Simulation summary

reaction Al(CH3CH(CH2)CH3)(Me-amd)* → Al(CH3CH(CH2)CH3)* + Me-amd* on Al/Cu-terminated η2-CuAl(001) (axes b < c < a), Me-amd: N,N'-dimethylacetamidinate by RPBE//rev-vdW-DF2 (remark: a much lower path may exist) -> activation energy (E$_a$) relative to the adsorbed reactant state 0.83 eV
elementary step CH$_3$N* + * → CH$_3$* + N* on NiAl(100) with Al termination by r2SCAN+rVV10//rev-vdW-DF2 (remark: the same calculation in rev-vdW-DF2 missed its lab check) -> activation energy (E$_a$) relative to the adsorbed reactant state 1.67 eV
reaction Ti(N(CH3)2)2Cl2* → Ti(N(CH3)2)Cl2* + N(CH3)2* on Si-terminated C54-TiSi2(111) precovered with 8.8 Cl per nm², lateral cell area: 1.36 nm² by r2SCAN+rVV10//rev-vdW-DF2 (remark: the same calculation in rev-vdW-DF2 missed its lab check on clean surfaces' barriers; the surface itself rearranges; the layer rearranges into a lower form than its reference; counts from the reactant's rearranged layer; the top may be too high, as its layer is in a higher form than the reactant's; the search may have missed a lower arrangement of the layer; may include a further rebuilding of the surface; DFT didn't follow the whole path) -> activation energy (E$_a$) relative to the adsorbed reactant state 4.12 eV
(CH$_3$)$_3$CNH$_2$* → CH$_3$C(CH$_2$)(CH$_3$)NH$_2$* + H* on Ir(111) precovered with 2.9 CH$_2$CHCH$_2$/nm², lateral cell area: 1.03 nm² by optB88-vdW//rev-vdW-DF2 (remark: the same calculation in rev-vdW-DF2 missed its lab check on clean surfaces' barriers) -> activation energy (E$_a$) relative to the adsorbed reactant state 0.86 eV, transition-state destabilisation relative to the clean surface, both energies referenced to the gas (positive = less stable) 0.59 eV
CH$_3$OH* → CH$_3$O* + H* on Rh(211) precovered with 2.8 CH$_2$CHCH$_2$/nm², lateral cell area: 1.07 nm² by rev-vdW-DF2 (remark: this method missed its lab check on clean surfaces' barriers) -> activation energy (E$_a$) relative to the adsorbed reactant state 0.70 eV, reverse activation energy relative to the separately adsorbed products 0.96 eV, transition-state destabilisation relative to the clean surface, both energies referenced to the gas (positive = less stable) 0.39 eV
the reaction Ru(C6H6)(chd)* → Ru(C6H6)* + chd* on Ru(10-15) precovered with 5.9 CO per nm², 1.69 nm² cell, chd: 1,3-cyclohexadiene by rev-vdW-DF2 (remark: this method missed its lab check on clean surfaces' barriers; an adsorbate's ring lies on the surface, and has nearly left its metal; the barrier may be too high, as the path starts above the reactants' lowest state; DFT didn't follow the whole path) -> activation energy (E$_a$) relative to the adsorbed reactant state 1.63 eV
adsorbed AlHCl₂ → adsorbed AlCl₂ + adsorbed H on θ-CuAl₂(101) with Al/Cu termination by rev-vdW-DF2 (remark: this method missed its lab check) -> activation energy (E$_a$) relative to the adsorbed reactant state 0.19 eV, saddle-point energy with respect to the gaseous reactant -1.24 eV
surface reaction Al(C$_2$H$_5$)(CH$_3$O)* → Al(CH$_3$O)* + C$_2$H$_5$* over Al-terminated D0_23-ZrAl$_3$(110) by optB88-vdW//rev-vdW-DF2 (remark: the same calculation in rev-vdW-DF2 missed its lab check) -> activation energy (E$_a$) relative to the adsorbed reactant state 0.89 eV
dissociation of Mo(NH$_3$)P(PF$_3$)$_2$* into MoP(PF$_3$)$_2$* and NH$_3$* on Mo/N-terminated β-Mo$_2$N(001) by optB88-vdW//rev-vdW-DF2 (remark: the same calculation in rev-vdW-DF2 missed its lab check) -> activation energy (E$_a$) relative to the adsorbed reactant state 1.07 eV
reaction Ni(tmeda)Cl2* → Ni(CH3N(CH2)CH2CH2N(CH3)CH3)Cl2* + H* on Ni/Si-terminated NiSi(111) precovered with 3.9 I per nm², 1.54 nm² cell, tmeda: tetramethylethylenediamine by RPBE//rev-vdW-DF2 (remark: the barrier may be too high, as the path starts above the reactants' lowest state; the barrier may be too low, as DFT didn't follow the whole path; may be bound too weakly, as this method favours another spin; the reactant is unbound in this method, so this means little) -> activation energy (E$_a$) relative to the adsorbed reactant state 2.03 eV
the reaction CH3CH(CH3)OH* → CH3CH(CH2)OH* + H* on Mo(110) precovered with 1.8 CH2CHCHCH2 per nm², 1.12 nm² cell by rev-vdW-DF2 (remark: this method missed its lab check on clean surfaces' barriers; the layer has a lower arrangement that the search missed) -> activation energy (E$_a$) relative to the adsorbed reactant state 0.60 eV, transition-state destabilisation relative to the clean surface, both energies referenced to the gas (positive = less stable) 0.14 eV
the reaction Co(tmeda)Cl2* → Co(tmeda)Cl* + Cl* on Co/Si-terminated CoSi(100) precovered with 10.2 H per nm², 1.56 nm² cell, tmeda: tetramethylethylenediamine by rev-vdW-DF2 (remark: this method missed its lab check on clean surfaces' barriers) -> activation energy (E$_a$) relative to the adsorbed reactant state 0.12 eV, saddle-point energy with respect to the gaseous reactant -1.37 eV
*AlH$_3$Cl → *AlH$_2$Cl + *H on the Al/Ru-terminated RuAl(110) facet by RPBE//rev-vdW-DF2 -> activation energy (E$_a$) relative to the adsorbed reactant state 0.02 eV
SiH$_3$N(CH$_3$)$_2$* → N(CH$_3$)$_2$* + SiH$_3$* on NiSi$_2$(111) with Si termination and a CH$_2$CHCH$_2$ precoverage of 5.2 per nm², lateral cell area: 1.15 nm² by RPBE//rev-vdW-DF2 (remark: the surface itself rearranges; the layer has a lower arrangement that the search missed; the barrier may be too high, as the path starts above the reactants' lowest state; the search may have missed a lower arrangement of the layer; the path may rise further; only an estimate, as no saddle converged; the reactant is unbound in this method, so this means little) -> activation energy (E$_a$) relative to the adsorbed reactant state 3.56 eV
dissociation of cyclo[CH(SiH$_3$)CHCHCHCH]* into cyclopentadienyl* and SiH$_3$* on the Si-terminated (021) surface of ZrSi$_2$ (axes c < a < b) by optB88-vdW//rev-vdW-DF2 (remark: the same calculation in rev-vdW-DF2 missed its lab check) -> activation energy (E$_a$) relative to the adsorbed reactant state 0.95 eV, saddle-point energy with respect to the gaseous reactant -0.39 eV
SiHF$_2$* → SiF$_2$* + H* on Si-terminated HfSi(210) (b < c < a) by r2SCAN+rVV10//rev-vdW-DF2 (remark: the same calculation in rev-vdW-DF2 missed its lab check) -> activation energy (E$_a$) relative to the adsorbed reactant state 0.26 eV
the reaction SiCl* → Cl* + Si* on Ru/Si-terminated CsCl-type RuSi(110) precovered with 14.4 Si per nm², 0.97 nm² cell by rev-vdW-DF2 (remark: this method missed its lab check on clean surfaces' barriers; the surface itself rearranges; an adsorbed state may be short-lived; the barrier may be too high, as the path starts above the reactants' lowest state; the saddle has no imaginary mode on a rigid slab) -> activation energy (E$_a$) relative to the adsorbed reactant state 1.07 eV, reverse activation energy relative to the separately adsorbed products 1.05 eV
elementary step CH$_3$CH$_2$C* + * → CH$_3$CHC* + H* on Ni$_2$Al$_3$(10$\bar{1}$1) with Al termination by RPBE//rev-vdW-DF2 -> activation energy (E$_a$) relative to the adsorbed reactant state 1.19 eV
dissociation of adsorbed CH$_3$CH(CH$_3$)NCHCHNC(CH$_3$)CH$_3$ into adsorbed CH$_3$CH(CH$_3$)NCHCNC(CH$_3$)CH$_3$ and H on Ni(111) by RPBE//rev-vdW-DF2 -> activation energy (E$_a$) relative to the adsorbed reactant state 0.43 eV
reaction SiCl4* → SiCl3* + Cl* on Si-terminated PtSi(011) (axes b < a < c) precovered with 5.1 Cl per nm², lateral cell area: 1.58 nm² by r2SCAN+rVV10//rev-vdW-DF2 (remark: the same calculation in rev-vdW-DF2 missed its lab check on clean surfaces' barriers; the barrier may be too high, as the path starts above the reactants' lowest state; the layer rearranges into a higher form than its reference, and a lower one may exist) -> activation energy (E$_a$) relative to the adsorbed reactant state 2.10 eV, saddle-point energy with respect to the gaseous reactant 1.81 eV, transition-state destabilisation relative to the clean surface, both energies referenced to the gas (positive = less stable) 1.69 eV
reaction NiCp(NO)* → Ni(Cp)* + NO* on Ni-terminated δ-Ni2Si(100) (axes b < a < c) precovered with 2.9 N(CH3)2 per nm², lateral cell area: 1.05 nm² by rev-vdW-DF2 (remark: this method missed its lab check on clean surfaces' barriers; the layer rearranges into a higher form than its reference, and a lower one may exist; an adsorbate's ring lies on the surface, and has nearly left its metal; the barrier may be too high, as the path starts above the reactants' lowest state) -> activation energy (E$_a$) relative to the adsorbed reactant state 0.66 eV
SiH$_3$Cl* → SiH$_3$* + Cl* on the Si-terminated TaSi$_2$(10$\bar{1}$2) surface with 7.9 CH$_3$/nm² preadsorbed, lateral cell area: 1.53 nm² by optB88-vdW//rev-vdW-DF2 (remark: the same calculation in rev-vdW-DF2 missed its lab check on clean surfaces' barriers; the surface itself rearranges; an adsorbed state may be short-lived; it may split as it lands; the layer has a lower arrangement that the search missed; the barrier may be far too high, as the path may not begin at the reactant's lowest pose; the saddle has no imaginary mode on a rigid slab; further bonds break past the saddle) -> activation energy (E$_a$) relative to the adsorbed reactant state 0.92 eV
reaction Ta((CH3)3CN)(N(CH3)2)2(NH)* → Ta((CH3)3CN)(N(CH3)2)(NH)* + N(CH3)2* on N-terminated ε-TaN(10-11) by optB88-vdW//rev-vdW-DF2 (remark: the same calculation in rev-vdW-DF2 missed its lab check) -> activation energy (E$_a$) relative to the adsorbed reactant state 0.52 eV
H transfer to the surface (SiH$_2$Cl$_2$* → SiHCl$_2$* + H*) on the Si-terminated (112) slab of tetragonal WSi$_2$ with a preadsorbed F layer of 14.5 atoms nm⁻², lateral cell area: 1.24 nm² by optB88-vdW//rev-vdW-DF2 (remark: the same calculation in rev-vdW-DF2 missed its lab check on clean surfaces' barriers; the surface itself rearranges; the layer rearranges into a lower form than its reference; the layer has a lower arrangement that the search missed; counts from the reactant's rearranged layer; may include a further rebuilding of the surface) -> activation energy (E$_a$) relative to the adsorbed reactant state 1.49 eV